When Au₂Sb [P3̄m1, trigonal] is calculated with HSE06, intrinsic part, bands filled at 300 K, the intrinsic spin Hall conductivity calculated with HSE06 is 251 ħ/e S/cm and the SHC for spin along the spin-current direction (HSE06) is 92 ħ/e S/cm.